Calculated properties

Crystal & System & Method & Remark & Principal value of A(⁶⁹Ga) closest to zero [MHz] & Intermediate-magnitude principal value of the ⁶⁹Ga hyperfine tensor [MHz] & Principal value of A(⁶⁹Ga) with the greatest magnitude [MHz] \\
\hline
3C-gallium(III) phosphide & P vacancy next to Cd replacing Ga, charge +1, spin 1/2, about Cs symmetry, nucleus: Ga with 4 P at 2.36 to 2.39 Å, 3.7 Å from the atom with the most spin, mean of 2 alike & HSE06 & this charge is never the stable one; the isotropic part lacks core polarization & 22.2 & 22.7 & 27.7 \\